Relaxed structures from a DFT study of these cases:
- an N vacancy with added 2 H near the interface of Si3N4 on the polar faces of GaN
- an N vacancy near the interface of Si3N4 on the polar faces of GaN

They can include metastable forms and reference structures, such as a clean host or a free molecule. Learned potentials proposed many of the starting structures, and made any amorphous part.

A periodic cell (Ga75H23N145Si50, charge -1), relaxed in r2SCAN:
293
Lattice="11.4786 0 0 -0.4415 11.4701 0 -0.2932 -0.2245 23.9293" pbc="T T T"
H 7.239 10.289 0.02
N 10.16 1.222 0.442
N 0.032 6.62 0.543
N 9.18 4.394 0.684
N 1.686 0.424 0.832
N 6.991 1.951 0.79
N 3.835 2.704 0.839
N 0.761 3.556 0.835
N 6.129 4.97 0.765
N 2.171 8.847 0.826
N 10.54 9.627 0.779
N 4.301 11.081 0.784
N 3.058 5.766 0.853
N 8.303 7.346 0.924
N 5.265 8.069 0.89
N 7.416 10.393 1.008
Ga 8.735 2.487 1.251
Ga 10.134 7.831 1.346
Ga 9.23 10.963 1.315
Ga 0.403 1.669 1.36
Ga 5.69 3.157 1.406
Ga 10.949 4.864 1.415
Ga 4.749 6.254 1.414
Ga 1.787 7.02 1.363
Ga 0.845 10.174 1.382
Ga 6.529 0.261 1.453
Ga 3.37 0.891 1.457
Ga 2.582 4.079 1.467
Ga 7.844 5.55 1.459
Ga 3.919 9.327 1.498
Ga 6.998 8.604 1.559
N 0.357 1.732 3.334
N 8.795 2.49 3.261
N 10.968 4.821 3.329
N 1.699 7.081 3.343
N 10.109 7.837 3.303
N 9.218 10.929 3.291
N 6.536 0.18 3.403
N 3.475 0.935 3.403
N 5.651 3.243 3.361
N 2.569 3.995 3.406
N 7.872 5.535 3.375
N 4.813 6.311 3.38
N 3.916 9.35 3.415
N 0.824 10.114 3.351
N 7.005 8.6 3.459
Ga 1.682 0.44 3.993
Ga 10.092 1.226 3.994
Ga 7.012 1.982 3.963
Ga 3.897 2.723 4.03
Ga 0.802 3.501 4.004
Ga 9.214 4.252 3.974
Ga 6.093 5.015 4.011
Ga 3.025 5.8 3.993
Ga -0.045 6.589 4.006
Ga 8.353 7.322 4.014
Ga 2.126 8.851 4.028
Ga 10.537 9.644 3.963
Ga 7.459 10.409 4.02
Ga 5.238 8.072 4.073
Ga 4.345 11.144 4.062
N 7.006 1.968 5.926
N 9.221 4.252 5.914
N 6.094 5.011 5.94
N -0.053 6.567 5.94
N 8.354 7.319 5.947
N 10.54 9.655 5.907
N 1.687 0.451 5.957
N 10.093 1.213 5.952
N 3.892 2.73 5.973
N 0.805 3.506 5.955
N 3.024 5.799 5.951
N 5.248 8.082 6.007
N 2.14 8.865 5.972
N 7.459 10.385 5.972
N 4.344 11.144 6
Ga 7.87 5.515 6.527
Ga 6.563 0.187 6.609
Ga 3.446 0.951 6.626
Ga 0.379 1.726 6.63
Ga 8.76 2.479 6.591
Ga 5.666 3.222 6.591
Ga 2.573 4.018 6.609
Ga 10.973 4.788 6.6
Ga 4.786 6.288 6.618
Ga 1.711 7.077 6.609
Ga 10.128 7.879 6.558
Ga 7.031 8.59 6.618
Ga 3.908 9.353 6.632
Ga 0.816 10.144 6.627
Ga 9.224 10.9 6.617
N 7.832 5.488 8.432
N 8.748 2.48 8.536
N 5.645 3.196 8.532
N 10.969 4.807 8.549
N 1.716 7.087 8.544
N 10.165 7.944 8.463
N 6.554 0.161 8.559
N 3.444 0.95 8.573
N 0.387 1.734 8.598
N 2.567 4.019 8.562
N 4.787 6.28 8.559
N 7.07 8.559 8.584
N 3.924 9.333 8.565
N 0.839 10.152 8.589
N 9.226 10.907 8.568
Ga 9.177 4.294 9.131
Ga 8.438 7.24 9.072
Ga 10.083 1.227 9.199
Ga 6.982 1.953 9.195
Ga 3.874 2.734 9.221
Ga 6.098 4.976 9.159
Ga 3.007 5.804 9.217
Ga -0.072 6.634 9.171
Ga 5.277 8.061 9.203
Ga 2.151 8.856 9.237
Ga 7.464 10.372 9.214
Ga 4.321 11.126 9.187
Ga 1.705 0.445 9.293
Ga 0.813 3.531 9.25
Ga 10.564 9.681 9.288
H 9.116 6.713 10.392
N 10.055 1.273 11.133
N 9.142 4.329 11.057
N 5.996 4.861 11.101
N -0.106 6.717 11.086
H 7.322 6.902 11.058
N 5.296 8.071 11.123
N 4.258 11.098 11.119
N 6.962 1.949 11.162
N 3.821 2.73 11.171
N 0.785 3.571 11.24
N 2.983 5.826 11.158
N 2.162 8.85 11.19
N 7.42 10.452 11.154
N 1.705 0.454 11.271
N 10.609 9.831 11.313
Ga 10.907 4.941 11.631
Ga 6.459 0.142 11.72
Ga 8.743 2.554 11.703
Ga 7.714 5.505 11.708
Ga 4.794 6.269 11.703
Ga 9.868 8.055 11.738
Ga 7.254 8.558 11.745
Ga 0.336 1.743 11.848
Ga 5.586 3.143 11.781
Ga 1.636 7.08 11.821
Ga 3.962 9.274 11.757
Ga 9.132 11.017 11.84
Ga 3.464 0.952 11.871
Ga 2.572 4.076 11.92
Ga 0.939 10.121 12.009
H 0.198 1.552 13.388
H 3.774 1.111 13.456
N 6.083 -0.027 13.555
N 8.921 2.954 13.557
N 10.787 5.213 13.579
N 8.099 5.8 13.576
N 5.027 6.093 13.605
N 10.02 7.856 13.674
N 6.975 8.312 13.655
N 2.944 4.27 13.802
N 1.411 7.123 13.756
N 4.054 8.672 13.764
N 9.01 0 13.939
N 5.554 3.108 13.87
H -0.013 4.546 13.971
N 1.574 9.819 13.974
H 6.534 3.347 14.064
Si 9.149 4.585 14.058
Si 8.412 7.446 14.138
H 4.265 9.612 14.135
Si 5.495 7.608 14.2
Si -0.215 6.849 14.263
H 0.43 2.668 14.442
Si 4.552 4.643 14.351
Si 2.384 8.335 14.488
H 9.311 10.967 14.473
Si 5.574 1.305 14.573
Si 6.947 11.153 14.617
Si 8.811 1.708 14.711
N 0.54 3.398 15.152
N 7.233 1.358 15.281
Si 2.166 3.897 15.266
Si 0.884 10.593 15.257
N 1.503 0.802 15.511
N 9.192 4.347 15.732
N 10.658 10.64 15.686
N 4.638 0.439 15.914
N 10.076 1.839 15.913
N 3.352 2.724 15.855
N 5.679 7.629 15.922
N 8.463 7.832 15.871
N 6.581 10.161 15.94
N -0.383 6.777 16.025
N 4.704 4.815 16.089
Si 10.595 3.465 16.161
N 2.793 8.034 16.188
Si -0.121 0.803 16.281
Si 3.006 1.162 16.283
H 9.046 5.141 16.34
N 1.95 5.238 16.408
Si 7.03 8.567 16.438
Si 9.805 7.571 16.899
Si 4.366 7.916 16.913
N 1.281 10.03 16.908
Si 5.262 10.848 16.922
Si 4.531 3.323 16.978
H 6.408 2.035 17.056
Si 3.447 5.377 17.206
Si 0.497 5.741 17.155
Si -0.373 10.194 17.303
N 4.241 9.566 17.548
N 11.057 4.197 17.611
Si 2.502 9.159 17.604
N 5.69 2.343 17.72
H 6.805 6.036 17.842
N 2.585 1.335 17.936
N 10.303 8.905 17.948
N -0.159 0.312 18.008
N 9.395 6.426 18.098
N 4.058 6.68 18.111
N 6.853 0.107 18.18
N 3.497 3.985 18.205
N 7.081 8.751 18.157
H 2.034 0.597 18.345
H 8.743 2.122 18.635
N 0.603 6.729 18.599
Si 7.923 5.981 18.796
Si 2.666 2.717 18.937
Si 7.368 10.343 18.882
Si 10.053 3.872 19.049
N 9.628 2.192 19.132
Si 5.915 1.259 19.151
N 8.346 4.413 19.336
N 2.102 8.836 19.344
Si 10.353 0.673 19.422
Si 10.563 6.497 19.378
N 8.974 10.656 19.513
Si 10.109 9.282 19.648
Si 6.498 8.111 19.72
Si 4.271 6.262 19.829
Si 1.602 7.253 19.947
N 4.974 -0.076 19.958
N 1.288 3.013 19.964
N 3.797 2.29 20.135
N 10.919 4.959 20.08
N 5.424 4.888 20.174
N 2.561 5.844 20.282
N 7.495 6.847 20.253
N 9.899 7.757 20.326
N 4.891 7.908 20.281
N 6.635 9.74 20.322
N 6.392 2.461 20.37
Si 7.109 4.025 20.437
N 2.138 0.304 20.515
Si 1.116 4.638 20.613
N -0.032 9.875 20.608
Si 1.713 10.049 20.59
Si 3.771 0.728 20.801
Si 4.889 3.354 20.758
Si 4.778 9.724 20.807
N 10.983 0.924 21.138
Si 1.125 1.585 21.054
H -0.392 10.69 21.12
Si 8.691 7.359 21.473
H 0.161 8.219 21.528
N 0.703 7.355 21.57
N 3.135 9.862 21.683
Si 7.257 10.082 21.919
N 8.359 0.273 22.151
N 7.361 4.288 22.176
N 0.769 4.816 22.323
N 8.202 8.734 22.325
N 4.514 3.624 22.418
N 9.543 6.014 22.367
N 5.527 10.135 22.409
H 7.562 0.808 22.517
N 4.074 0.925 22.478
Si 9.8 1.247 22.502
N 1.672 2.289 22.537
N 10.118 3.022 22.521
H 5.494 6.108 22.567
Si -0.165 6.226 22.652
Si 8.966 4.383 22.838
Si 5.784 4.71 22.945
Si 3.424 2.393 23.048
Si 0.378 3.339 23.044
Si 4.048 10.814 22.964
H 1.941 8.622 23.734
H 10.174 9.388 23.687
H 7.954 7.275 23.843
H 5.009 7.902 23.8

A periodic cell (Ga75H23N145Si50, charge -1), relaxed in r2SCAN:
293
Lattice="11.4786 0 0 -0.4415 11.4701 0 -0.2932 -0.2245 23.9293" pbc="T T T"
H 7.233 10.301 0.016
N 10.159 1.221 0.441
N 0.03 6.618 0.543
N 9.179 4.393 0.681
N 1.683 0.42 0.83
N 6.988 1.953 0.787
N 3.833 2.702 0.841
N 0.76 3.553 0.834
N 6.127 4.968 0.763
N 3.054 5.763 0.849
N 2.164 8.847 0.824
N 10.536 9.626 0.775
N 4.297 11.081 0.784
N 8.297 7.344 0.917
N 5.255 8.069 0.885
N 7.412 10.396 1.004
Ga 8.732 2.486 1.253
Ga 10.129 7.83 1.342
Ga 9.228 10.96 1.316
Ga 0.402 1.665 1.361
Ga 5.688 3.158 1.41
Ga 10.946 4.86 1.415
Ga 4.745 6.251 1.413
Ga 1.786 7.019 1.362
Ga 0.838 10.172 1.386
Ga 6.525 0.264 1.452
Ga 3.365 0.89 1.461
Ga 2.58 4.078 1.467
Ga 7.841 5.549 1.455
Ga 6.99 8.605 1.548
Ga 3.91 9.328 1.496
N 0.355 1.724 3.334
N 8.792 2.488 3.262
N 10.966 4.812 3.326
N 1.698 7.08 3.339
N 10.104 7.831 3.295
N 9.215 10.923 3.289
N 6.527 0.182 3.399
N 3.466 0.933 3.408
N 5.649 3.243 3.364
N 2.567 3.991 3.405
N 7.869 5.53 3.367
N 4.809 6.305 3.376
N 6.993 8.601 3.446
N 3.902 9.352 3.412
N 0.812 10.109 3.355
Ga 1.675 0.43 4.004
Ga 10.089 1.221 3.992
Ga 7.009 1.98 3.965
Ga 3.895 2.72 4.032
Ga 0.801 3.493 4.001
Ga 9.209 4.252 3.977
Ga 6.095 5.016 4.016
Ga 3.021 5.796 3.99
Ga -0.047 6.582 3.996
Ga 8.342 7.32 3.998
Ga 2.115 8.85 4.032
Ga 10.527 9.631 3.974
Ga 7.451 10.41 4.009
Ga 5.225 8.071 4.06
Ga 4.34 11.144 4.064
N 10.092 1.207 5.948
N 7.005 1.968 5.927
N 9.219 4.257 5.917
N 6.103 5.016 5.947
N 3.018 5.793 5.948
N -0.05 6.55 5.922
N 8.33 7.322 5.917
N 10.52 9.624 5.922
N 1.679 0.43 5.972
N 3.895 2.725 5.977
N 0.811 3.489 5.951
N 5.22 8.083 5.986
N 2.12 8.864 5.979
N 7.45 10.392 5.953
N 4.339 11.144 6.004
Ga 6.562 0.186 6.611
Ga 3.438 0.947 6.632
Ga 0.376 1.714 6.632
Ga 8.762 2.479 6.583
Ga 5.671 3.228 6.591
Ga 2.575 4.011 6.605
Ga 10.983 4.777 6.586
Ga 7.881 5.541 6.553
Ga 4.782 6.289 6.603
Ga 1.704 7.072 6.603
Ga 10.096 7.83 6.562
Ga 7.01 8.594 6.588
Ga 3.889 9.355 6.626
Ga 9.213 10.89 6.611
Ga 0.782 10.125 6.657
N 10.12 7.806 8.448
N 8.759 2.485 8.528
N 5.659 3.217 8.534
N 11.005 4.778 8.537
N 7.869 5.534 8.457
N 4.782 6.283 8.545
N 1.721 7.082 8.548
N 6.979 8.599 8.513
N 6.552 0.174 8.567
N 3.434 0.952 8.583
N 0.391 1.721 8.602
N 2.579 4.015 8.561
N 3.878 9.349 8.566
N 0.758 10.122 8.63
N 9.207 10.912 8.555
Ga 9.201 4.302 9.099
Ga 6.131 5.007 9.14
Ga -0.066 6.604 9.128
Ga 5.239 8.075 9.146
Ga 10.084 1.216 9.191
Ga 6.994 1.966 9.181
Ga 3.895 2.743 9.216
Ga 0.832 3.511 9.242
Ga 3.015 5.8 9.205
Ga 2.111 8.864 9.239
Ga 7.462 10.351 9.201
Ga 4.321 11.135 9.178
Ga 1.689 0.419 9.296
Ga 8.327 7.344 9.297
Ga 10.42 9.576 9.328
H 8.967 8.754 10.178
N 9.199 4.376 11.021
N 10.063 1.284 11.13
N 6.114 4.977 11.086
N -0.112 6.737 11.073
N 5.282 8.062 11.093
N 4.287 11.111 11.12
N 6.994 1.973 11.151
N 3.902 2.79 11.174
N 0.821 3.581 11.237
N 2.999 5.835 11.156
N 2.169 8.867 11.205
N 7.433 10.421 11.172
N 1.766 0.508 11.285
N 10.692 9.918 11.434
Ga 7.871 5.808 11.488
Ga 10.941 4.934 11.631
Ga 6.488 0.173 11.717
Ga 8.769 2.612 11.674
Ga 4.816 6.257 11.706
Ga 0.349 1.756 11.846
Ga 5.682 3.244 11.769
Ga 1.675 7.089 11.828
Ga 7.026 8.621 11.771
Ga 3.96 9.296 11.759
Ga 3.532 1.013 11.85
Ga 2.6 4.081 11.923
Ga 10.259 8.134 11.911
H 8.644 8.193 11.94
Ga 9.147 11.04 11.877
Ga 1.02 10.203 12.056
H 0.201 1.564 13.385
N 6.099 -0.029 13.547
H 3.887 1.174 13.463
N 8.928 2.987 13.532
N 8.153 5.872 13.483
N 10.823 5.227 13.573
N 5.025 6.102 13.611
N 6.974 8.317 13.659
N 2.952 4.275 13.806
N 1.444 7.137 13.765
N 10.104 7.885 13.78
N 4.08 8.683 13.767
N 9.015 0.024 13.938
N 5.579 3.146 13.859
H 0 4.539 13.969
Si 9.148 4.63 14.005
N 1.621 9.846 13.998
H 6.551 3.381 14.088
Si 8.449 7.467 14.128
H 4.298 9.623 14.135
Si 5.501 7.604 14.222
Si -0.16 6.829 14.322
H 0.437 2.677 14.443
Si 4.563 4.646 14.354
Si 5.547 1.316 14.536
Si 2.415 8.354 14.5
H 9.319 11.003 14.479
Si 6.952 11.184 14.625
Si 8.806 1.744 14.692
N 0.545 3.408 15.154
N 7.225 1.386 15.261
Si 2.173 3.9 15.271
Si 0.895 10.608 15.269
N 1.507 0.818 15.513
N 9.194 4.385 15.688
N 10.665 10.655 15.684
N 4.641 0.44 15.906
N 10.07 1.859 15.9
N 3.365 2.729 15.852
N 5.69 7.637 15.936
N 8.473 7.841 15.867
N 6.591 10.174 15.937
Si 10.584 3.488 16.142
N 4.713 4.822 16.092
N -0.36 6.763 16.06
N 2.805 8.042 16.196
Si -0.126 0.823 16.277
Si 3.013 1.168 16.284
H 9.032 5.166 16.309
N 1.957 5.237 16.419
Si 7.043 8.58 16.441
Si 9.816 7.574 16.904
Si 4.376 7.924 16.928
N 1.284 10.04 16.916
Si 5.267 10.858 16.92
H 6.409 2.033 17.05
Si 4.541 3.328 16.979
Si 3.458 5.381 17.21
Si 0.506 5.725 17.182
Si -0.373 10.208 17.304
N 11.043 4.195 17.608
Si 2.507 9.168 17.612
N 4.248 9.575 17.554
N 5.696 2.343 17.718
H 6.808 6.045 17.841
N 2.591 1.341 17.935
N 10.312 8.911 17.947
N -0.164 0.326 18.004
N 9.397 6.433 18.102
N 4.067 6.683 18.117
N 6.859 0.113 18.179
N 3.507 3.987 18.206
N 7.089 8.759 18.159
H 2.038 0.603 18.343
H 8.736 2.12 18.637
N 0.609 6.723 18.616
Si 7.924 5.986 18.796
Si 2.672 2.721 18.939
Si 7.373 10.349 18.884
Si 10.045 3.871 19.049
N 9.619 2.193 19.138
Si 5.919 1.264 19.152
N 8.343 4.417 19.332
N 2.105 8.837 19.347
Si 10.352 0.678 19.426
Si 10.563 6.496 19.386
N 8.979 10.659 19.512
Si 10.114 9.285 19.649
Si 6.503 8.117 19.723
Si 4.277 6.265 19.837
N 4.978 -0.072 19.957
N 1.292 3.016 19.961
Si 1.607 7.255 19.959
N 3.802 2.292 20.134
N 10.916 4.954 20.08
N 5.426 4.891 20.177
N 2.568 5.847 20.289
N 7.498 6.852 20.253
N 9.903 7.761 20.329
N 4.896 7.913 20.283
N 6.638 9.746 20.322
N 6.394 2.465 20.37
Si 7.109 4.029 20.437
N 2.141 0.307 20.512
Si 1.116 4.638 20.615
N -0.028 9.879 20.608
Si 1.717 10.052 20.591
Si 3.774 0.73 20.801
Si 4.891 3.356 20.761
Si 4.781 9.729 20.808
N 10.986 0.927 21.137
Si 1.128 1.587 21.053
H -0.388 10.694 21.12
Si 8.693 7.363 21.475
H 0.164 8.221 21.535
N 0.705 7.357 21.577
N 3.137 9.866 21.682
Si 7.259 10.086 21.92
N 8.36 0.277 22.148
N 7.361 4.291 22.174
N 0.768 4.816 22.323
N 8.203 8.738 22.323
N 4.514 3.625 22.418
N 9.544 6.015 22.365
N 5.528 10.139 22.409
H 7.563 0.813 22.513
N 4.075 0.928 22.477
Si 9.801 1.248 22.504
N 1.673 2.291 22.535
N 10.119 3.023 22.52
H 5.494 6.109 22.567
Si -0.165 6.226 22.657
Si 8.966 4.384 22.838
Si 5.784 4.71 22.946
Si 0.378 3.339 23.044
Si 4.048 10.817 22.966
Si 3.425 2.393 23.05
H 1.931 8.624 23.732
H 10.173 9.39 23.683
H 7.949 7.271 23.836
H 4.993 7.899 23.795

A periodic cell (Ga75H23N145Si50, charge -1), relaxed in r2SCAN:
293
Lattice="11.4786 0 0 -0.4415 11.4701 0 -0.2932 -0.2245 23.9293" pbc="T T T"
H 7.23 10.303 0.019
N 10.153 1.227 0.445
N 0.027 6.622 0.544
N 9.178 4.4 0.687
N 1.677 0.429 0.835
N 6.986 1.966 0.797
N 3.835 2.709 0.839
N 0.756 3.561 0.838
N 6.128 4.976 0.764
N 2.157 8.852 0.828
N 10.53 9.631 0.781
N 4.297 11.085 0.777
N 3.052 5.772 0.861
N 8.297 7.351 0.924
N 5.257 8.072 0.892
N 7.408 10.401 1.007
Ga 8.73 2.498 1.263
Ga 9.224 10.969 1.319
Ga 6.521 0.273 1.45
Ga 0.395 1.674 1.366
Ga 5.686 3.171 1.42
Ga 10.942 4.868 1.428
Ga 4.746 6.254 1.421
Ga 1.778 7.023 1.37
Ga 10.127 7.835 1.352
Ga 0.832 10.18 1.387
Ga 3.363 0.896 1.456
Ga 2.577 4.082 1.469
Ga 7.84 5.557 1.466
Ga 3.908 9.333 1.49
Ga 6.991 8.611 1.559
N 0.343 1.741 3.337
N 8.784 2.513 3.278
N 10.951 4.83 3.346
N 1.681 7.086 3.35
N 10.095 7.846 3.31
N 9.209 10.942 3.292
N 6.519 0.201 3.396
N 3.46 0.949 3.402
N 5.644 3.267 3.376
N 2.557 4.001 3.407
N 7.864 5.553 3.382
N 4.807 6.31 3.386
N 3.896 9.363 3.404
N 0.801 10.123 3.357
N 6.99 8.613 3.459
Ga 1.668 0.45 3.994
Ga 10.077 1.24 4
Ga 7 1.999 3.97
Ga 3.89 2.736 4.035
Ga 0.789 3.51 4.007
Ga 9.192 4.277 4.011
Ga 6.101 5.035 4.047
Ga 3.014 5.805 3.992
Ga -0.065 6.601 4.025
Ga 8.339 7.335 4.028
Ga 2.107 8.861 4.022
Ga 10.517 9.647 3.981
Ga 7.443 10.432 4.005
Ga 5.214 8.081 4.057
Ga 4.331 11.157 4.055
N 6.99 1.995 5.931
N 3.009 5.804 5.949
N 10.509 9.651 5.933
N 7.438 10.428 5.945
N 1.669 0.459 5.96
N 10.073 1.234 5.957
N 3.889 2.747 5.98
N 0.79 3.514 5.957
N 9.185 4.298 5.964
N 6.121 5.045 5.989
N -0.083 6.583 5.964
N 8.327 7.358 5.959
N 5.202 8.094 5.98
N 2.11 8.877 5.963
N 4.325 11.162 5.99
Ga 6.541 0.215 6.601
Ga 3.429 0.966 6.624
Ga 0.361 1.734 6.634
Ga 8.742 2.504 6.603
Ga 5.662 3.253 6.609
Ga 2.559 4.024 6.61
Ga 10.96 4.792 6.611
Ga 4.772 6.3 6.615
Ga 1.696 7.087 6.598
Ga 10.081 7.88 6.623
Ga 6.981 8.637 6.571
Ga 3.875 9.373 6.611
Ga 0.788 10.15 6.628
Ga 9.197 10.916 6.615
Ga 7.876 5.6 6.655
N 8.732 2.51 8.547
N 5.649 3.246 8.549
N 1.708 7.086 8.529
N 6.932 8.681 8.479
N 3.857 9.364 8.541
N 6.514 0.217 8.551
N 3.422 0.966 8.571
N 0.367 1.729 8.6
N 2.554 4.015 8.562
N 10.969 4.788 8.556
N 7.88 5.664 8.612
N 4.775 6.284 8.554
N 10.107 7.91 8.555
N 0.796 10.151 8.591
N 9.195 10.915 8.567
Ga -0.065 6.601 9.148
Ga 5.202 8.09 9.133
Ga 10.062 1.232 9.204
Ga 6.968 1.986 9.205
Ga 3.876 2.746 9.221
Ga 9.172 4.323 9.167
Ga 6.125 5.023 9.205
Ga 3 5.797 9.205
Ga 2.109 8.857 9.226
Ga 7.41 10.423 9.184
Ga 4.295 11.141 9.177
Ga 1.684 0.44 9.288
Ga 0.809 3.514 9.257
Ga 8.308 7.552 9.349
Ga 10.525 9.677 9.3
H 7.289 6.825 10.996
N 10.053 1.198 11.142
N 9.177 4.231 11.077
N 6.04 4.84 11.14
N 3.005 5.774 11.144
N -0.004 6.604 11.055
N 5.195 8.043 11.061
N 7.392 10.421 11.144
N 4.246 11.081 11.112
N 6.961 1.923 11.17
N 3.828 2.7 11.171
N 0.799 3.511 11.25
N 2.128 8.821 11.18
N 1.686 0.406 11.264
N 10.565 9.729 11.331
H 9.039 6.603 11.467
Ga 7.072 8.511 11.529
Ga 10.918 4.863 11.649
Ga 6.443 0.127 11.722
Ga 8.752 2.49 11.72
Ga 4.802 6.224 11.684
Ga 10.06 7.86 11.68
Ga 3.916 9.267 11.739
Ga 5.592 3.122 11.785
Ga 7.789 5.467 11.796
Ga 1.69 7.029 11.813
Ga 9.11 10.948 11.845
Ga 3.444 0.926 11.873
Ga 0.328 1.693 11.855
Ga 2.579 4.033 11.918
Ga 0.911 10.082 12.01
H 3.708 1.072 13.448
H 0.199 1.508 13.397
N 7.022 8.225 13.483
N 6.088 -0.021 13.561
N 8.943 2.906 13.574
N 10.779 5.173 13.593
N 5.008 6.077 13.588
N 10.007 7.8 13.622
N 8.045 5.709 13.72
N 1.411 7.095 13.742
N 4.069 8.656 13.73
N 2.95 4.247 13.798
N 9.021 -0.038 13.944
N 5.563 3.087 13.882
H -0.018 4.509 13.987
N 1.581 9.785 13.964
H 6.543 3.341 14.065
Si 9.148 4.526 14.113
Si 8.413 7.376 14.12
Si 5.524 7.588 14.136
H 4.274 9.595 14.109
Si -0.217 6.814 14.249
Si 4.557 4.628 14.344
H 0.451 2.631 14.451
Si 2.397 8.304 14.47
H 9.315 10.918 14.477
Si 5.607 1.307 14.595
Si 6.957 11.146 14.611
Si 8.841 1.672 14.729
N 0.559 3.363 15.16
N 7.259 1.338 15.299
Si 2.179 3.878 15.264
Si 0.909 10.562 15.255
N 1.53 0.77 15.512
N 10.685 10.606 15.685
N 9.217 4.275 15.78
N 8.476 7.843 15.838
N 4.659 0.433 15.919
N 10.107 1.795 15.927
N 3.368 2.711 15.856
N 5.713 7.63 15.863
N 6.595 10.143 15.921
N -0.382 6.762 16.011
N 4.712 4.808 16.081
Si 10.631 3.419 16.187
N 2.818 8.009 16.164
Si -0.091 0.766 16.282
Si 3.024 1.149 16.285
H 9.064 5.078 16.376
N 1.958 5.229 16.397
Si 7.05 8.559 16.429
Si 9.808 7.56 16.881
Si 4.397 7.896 16.87
N 1.306 9.996 16.904
Si 5.278 10.833 16.913
Si 4.542 3.319 16.977
H 6.426 2.036 17.059
Si 0.506 5.729 17.147
Si 3.455 5.371 17.193
Si -0.346 10.163 17.303
N 4.266 9.54 17.525
N 11.092 4.18 17.623
Si 2.531 9.128 17.597
N 5.704 2.341 17.719
H 6.815 6.016 17.834
N 2.593 1.33 17.934
N 10.309 8.885 17.939
N -0.131 0.281 18.011
N 9.401 6.412 18.082
N 4.084 6.674 18.089
N 7.092 8.739 18.147
N 6.861 0.093 18.171
N 3.504 3.982 18.198
H 2.041 0.592 18.345
H 8.766 2.11 18.624
N 0.612 6.723 18.589
Si 7.933 5.965 18.79
Si 2.673 2.713 18.934
Si 7.378 10.333 18.875
Si 5.924 1.251 19.145
N 9.651 2.178 19.122
Si 10.071 3.861 19.052
N 8.362 4.401 19.337
N 2.12 8.824 19.338
Si 10.371 0.656 19.419
Si 10.57 6.49 19.365
N 8.983 10.645 19.505
Si 10.116 9.269 19.639
Si 6.506 8.101 19.713
Si 4.284 6.254 19.814
N 4.98 -0.084 19.949
Si 1.61 7.245 19.942
N 1.299 3.007 19.967
N 3.81 2.285 20.126
N 10.929 4.957 20.079
N 5.435 4.88 20.165
N 7.503 6.837 20.243
N 2.573 5.839 20.27
N 9.904 7.746 20.317
N 4.9 7.9 20.271
N 6.643 9.73 20.314
N 6.403 2.451 20.369
Si 7.12 4.015 20.436
N 2.145 0.298 20.514
Si 1.126 4.634 20.613
N -0.022 9.865 20.593
Si 1.724 10.042 20.58
Si 3.779 0.724 20.795
Si 4.899 3.348 20.755
Si 4.785 9.716 20.801
N 10.991 0.915 21.14
Si 1.132 1.579 21.058
H -0.382 10.677 21.111
Si 8.697 7.35 21.468
H 0.17 8.214 21.521
N 0.71 7.349 21.565
N 3.143 9.858 21.676
Si 7.264 10.074 21.914
N 8.366 0.266 22.146
N 7.364 4.283 22.175
N 0.776 4.814 22.323
N 8.208 8.726 22.316
N 4.519 3.622 22.413
N 9.547 6.008 22.363
N 5.533 10.131 22.402
H 7.565 0.802 22.502
N 4.081 0.925 22.472
Si 9.803 1.244 22.504
N 1.676 2.286 22.54
N 10.12 3.02 22.521
H 5.499 6.105 22.559
Si -0.162 6.222 22.652
Si 8.968 4.381 22.841
Si 5.788 4.709 22.945
Si 3.43 2.392 23.048
Si 0.38 3.338 23.046
Si 4.053 10.813 22.958
H 1.919 8.623 23.735
H 10.163 9.388 23.689
H 7.951 7.279 23.843
H 5.001 7.897 23.801
